First-principles data

crystal; system; method; net atoms-in-molecules (AIM) charge of the adsorbate [e]; ΔΦ (after minus before adsorption) [eV]; maximum harmonic vibrational wavenumber of the adsorbate [cm⁻¹]
ScCp adsorbed on Al/Sc-terminated Al3Sc(111) precovered with 6.9 Sc per nm²; lateral cell area: 1.16 nm²; rev-vdW-DF2; 0.23; 0.07; 3130